First-principles data

We ran DFT-r2SCAN on HfV2B4 (space group Immm) and found that its mean atoms-in-molecules (AIM) basin volume for Hf is 10.6 Å^3, its mean atoms-in-molecules (AIM) basin volume for V is 9.4 Å^3 and its mean atoms-in-molecules (AIM) basin volume for B is 9.2 Å^3. When Zr3Ru2Ga4 (space group C2/m) is calculated with DFT-r2SCAN, the plasma energy is 2.96 eV, the rms electron group velocity at EF is 2.93 ×10⁵ m/s, the product of resistivity and mean free path is 18.6 ×10⁻¹⁶ Ω m², the minimum unscreened plasma frequency is 2.35 eV, the maximum plasma energy ħω_p is 3.52 eV and the resistivity–mean free path product along the best axis is 13.7 ×10⁻¹⁶ Ω m².